Within HSE06 with spin-orbit coupling, Bi<sub>4</sub>MgS<sub>7</sub> [No. 164] is found to have a calculated E<sub>gap</sub> of 0.72 eV. Within DFT-r2SCAN, ordered HfGa<sub>0.5</sub>Al<sub>0.5</sub> [No. 14] is found to have a calculated E<sub>gap</sub> of 0.00 eV. B<sub>3</sub>ClS<sub>4</sub> [No. 36] was studied in DFT-HSE06, where its calculated E<sub>gap</sub> equals 3.65 eV. phenakite-type Li<sub>2</sub>MoO<sub>4</sub> was studied in DFT-HSE06, where its calculated E<sub>gap</sub> equals 6.13 eV. Within DFT-HSE06, Mg<sub>4</sub>O<sub>9</sub>Sb<sub>2</sub> [No. 165] is found to have a calculated E<sub>gap</sub> of 4.82 eV. O<sub>12</sub>Ti<sub>5</sub>Zn<sub>2</sub> [No. 12] was studied in DFT-HSE06, where its calculated E<sub>gap</sub> equals 4.11 eV. Within DFT-HSE06, ClGaS [No. 158] is found to have a calculated E<sub>gap</sub> of 3.95 eV. Within DFT-HSE06, Po<sub>3</sub>SeZn<sub>4</sub> [No. 121] is found to have a calculated E<sub>gap</sub> of 0.80 eV. OsSeTe [No. 198] was studied in DFT-HSE06, where its calculated E<sub>gap</sub> equals 0.67 eV. Within DFT-HSE06, NaBa2Sr2SiS4 [P-42m] is found to have a calculated E<sub>gap</sub> of 0.80 eV. Within DFT-HSE06, CoI<sub>2</sub>LuSbSc [No. 160] is found to have a calculated E<sub>gap</sub> of 1.22 eV. AsLaP<sub>4</sub> [No. 11] was studied in DFT-HSE06, where its calculated E<sub>gap</sub> equals 0.64 eV. NaO<sub>6</sub>ScSi<sub>2</sub> pyroxene was studied in DFT-PBEsol, where its calculated E<sub>gap</sub> equals 5.09 eV. AuKLa<sub>2</sub>O<sub>5</sub> [No. 127] was studied in DFT-r2SCAN, where its calculated E<sub>gap</sub> equals 2.49 eV. NaSc7V7O28(ClO4) [Fmm2] was studied in DFT-HSE06, where its calculated E<sub>gap</sub> equals 4.41 eV. Within DFT-r2SCAN, orthorhombic HoNiGe3 [Cmmm] (remark: 4f levels left out) is found to have a calculated E<sub>gap</sub> of 0.00 eV. Within DFT-HSE06, H<sub>2</sub>NaO<sub>4</sub>P [No. 14] is found to have a calculated E<sub>gap</sub> of 7.27 eV. Within DFT-r2SCAN, cubic Ag<sub>3</sub>O<sub>4</sub>P is found to have a calculated E<sub>gap</sub> of 0.59 eV. Within DFT-HSE06, LiMnO<sub>4</sub> [No. 12] is found to have a calculated E<sub>gap</sub> of 2.73 eV. Ce6MgN8 [Fm-3m] was studied in DFT-r2SCAN, where its calculated E<sub>gap</sub> equals 0.00 eV. AlCoO<sub>3</sub> [No. 33] was studied in DFT-HSE06, where its calculated E<sub>gap</sub> equals 3.94 eV. CsGaO<sub>8</sub>Se<sub>2</sub> [No. 12] was studied in DFT-HSE06, where its calculated E<sub>gap</sub> equals 5.14 eV. BiGe<sub>7</sub>Hf<sub>15</sub>O<sub>60</sub>Zr<sub>7</sub> [No. 8] was studied in DFT-r2SCAN, where its calculated E<sub>gap</sub> equals 1.38 eV. Within an optimally tuned hybrid with spin-orbit coupling, Cu<sub>2</sub>PaRbS<sub>4</sub> [No. 40] is found to have a calculated E<sub>gap</sub> of 2.14 eV. Within DFT-HSE06, Al<sub>4</sub>As<sub>6</sub>Ga<sub>5</sub>P<sub>2</sub>Sb [No. 44] is found to have a calculated E<sub>gap</sub> of 1.15 eV. GaSbTe [No. 55] was studied in r²SCAN+D4, where its calculated E<sub>gap</sub> equals 1.22 eV. ZrVBi [I4/mmm] (no spin) was studied in r²SCAN+rVV10, where its calculated E<sub>gap</sub> equals 0.00 eV. Bi8Ge3O18 [Cc] was studied in DFT-HSE06, where its calculated E<sub>gap</sub> equals 3.05 eV. O<sub>6</sub>Ta<sub>2</sub>Zn [No. 147] was studied in DD-r²SCANH with spin-orbit coupling, where its calculated E<sub>gap</sub> equals 5.74 eV. As measured, O6Ta2Zn (Pbcn) has a band gap of 4.36 eV. Within DFT-HSE06, AlCuGaO<sub>6</sub>P [No. 9] is found to have a calculated E<sub>gap</sub> of 3.63 eV. Within DFT-r2SCAN, Cu<sub>2</sub>S<sub>4</sub>SiZn [No. 113] is found to have a calculated E<sub>gap</sub> of 1.68 eV. When Cu2S4SiZn (α) is measured, the band gap is 3.0 eV (approximate value). Bi<sub>4</sub>Mn<sub>4</sub>Ni [No. 124] was studied in DFT-r2SCAN, where its calculated E<sub>gap</sub> equals 0.00 eV.